Calculated properties

When the (110) surface of zinc-blende SiGe (space group F-43m) (15.7 Å film, hydrogen-capped) is calculated with PBEsol, the electron affinity χ is 3.63 eV.

We ran LDA on GeC2Si3N8 (space group Pm, No. 6) and found that its direction-averaged hole mass m_h (harmonic mean) is 1.039 m₀.

When Cr2In(101) (space group I4/mmm, No. 139) (8.6 Å slab) is calculated with PBEsol, the DOS near E_F (about ±0.2 eV) is 0.757 states/eV per atom.

We ran PBE on a (0001) surface slab of Al3Ni2 (~10 Å thick) and found that its WF is 4.05 eV.

Experiment gives bulk PbTe (rocksalt, Fm-3m) a smallest direct gap of 0.32 eV (300 K). When lead telluride(110) (space group Fm-3m, No. 225) (4.5 Å slab) is calculated with HSE06, the theoretical minimum vertical band gap is 1.712 eV.

When the (100) surface of LuRu2Si2 (space group I4/mmm) (8.3 Å film) is calculated with PBEsol (remark: doubtful: it includes the strain energy of another functional's geometry), the surface formation energy is 2.47 J m-2.

We ran LDA on TiNiSi4(11-20) (space group R-3m, No. 166) (7.3 Å slab) and found that its DOS near E_F (about ±0.2 eV) is 0.456 states/eV per atom.

When B2AsSb(11-20) (space group R3m, No. 160) (7.0 Å slab) is calculated with LDA, the surface formation energy is 1.52 J m-2.

When Al2NP (space group R3m) is calculated with revPBE (remark: doubtful: it includes the strain energy of another functional's geometry), the enthalpy of formation is -0.60 eV per atom.

When CoNi2Si6 (space group Immm, No. 71) is calculated with PBEsol, the a-axis length is 3.783 angstrom, the b-axis lattice constant is 5.332 angstrom and the lattice constant c is 11.35 angstrom.

When a N_i (q = 0) center in Ga5ScN6 (space group R3, No. 146) (supercell of 24 atoms) is calculated with r2SCAN, the total magnetic moment per cell is 1 μB and the largest atomic spin magnetic moment is 0.315 μB.

When ordered Cd0.2Hg0.8Se(100) (space group I-4m2, No. 119) (8.9 Å slab) is calculated with PBE, the average nearest-neighbor distance is 2.629 angstrom, the film thickness measured between the outermost atomic centers is 7.125 angstrom and the shortest interatomic distance is 2.620 angstrom.

Experiment gives AlSb (phase not stated) an ionisation energy of 5.22 eV (photothreshold). We ran PBEsol on wurtzite aluminum antimonide(10-10) (15.1 Å slab) and found that its ionization energy is 4.84 eV.

We ran PET-OMat-S (machine-learned potential) on sodium iron arsenide (space group P4/nmm, No. 129) and found that its volume is 18.1 A^3/atom.

We ran EAM (force field) on the (001) surface of Ni3Al4 (space group C2/m) (4.6 Å film) and found that its surface formation energy is 1.42 J m-2.

We ran PBE on a v_Sr (q = 0) center in tetragonal strontium disilicide (supercell of 30 atoms, under strontium-rich conditions) and found that its formation energy is 3.25 eV.

We ran LDA on a Cd_Au center in ordered Cs0.25Rb0.75Au (space group P4/mmm, No. 123) (Cd doping level: 6.25%) and found that its a-axis length is 5.768 angstrom, its lattice constant c is 7.488 angstrom, its average distance from the impurity site to the 14 nearest atoms is 3.731 angstrom and its change in cell volume per atom is 1.239 %.

We ran PET-OMAD-S (machine-learned potential) on the (11-20) surface of Cd5S3Se2 (space group R3m) (4.3 Å film) and found that its surface formation energy is 0.32 J m-2.

When a Cu_Zn center in HgZnSSe (space group P3m1, No. 156) (1 of 9 replaced) is calculated with PBEsol, the theoretical energy separation between the highest filled and lowest empty states is 0.000 eV.

When a Mg_Ti center (site 3 of 3) in Ti4Nb3Al9 (space group P4/mmm, No. 123) (1 of 8 replaced) is calculated with PBEsol, the DOS near E_F (about ±0.4 eV) is 0.597 states/eV per atom.

When a neutral Ga vacancy in a sheet of GaSe (32-atom cell) is calculated with LDA (remark: doubtful), the WF is 5.59 eV.

We ran PBE on MnP-type palladium monosilicide(010) (3.5 Å slab) and found that its average nearest-neighbor distance is 2.351 angstrom, its film thickness measured between the outermost atomic centers is 1.440 angstrom and its shortest interatomic distance is 2.351 angstrom.

When a freestanding sheet of PdTaNbS6 (space group Cm, No. 8) (1L nanosheet) is calculated with LDA, the theoretical energy band gap is 0.00 eV.

We ran PBEsol on a F_O center (next to 2 Cd, 2 Mg and 2 Zn) in Mg2CdZnO4 (space group Cmmm, No. 65) (biaxial ε_∥ = -2% on (110), 12.5% F) and found that its a-axis length is 6.101 angstrom, its b-axis lattice constant is 6.517 angstrom, its lattice constant c is 4.314 angstrom, its average distance from the impurity site to the 6 nearest atoms is 2.281 angstrom and its change in cell volume per atom is 3.012 %.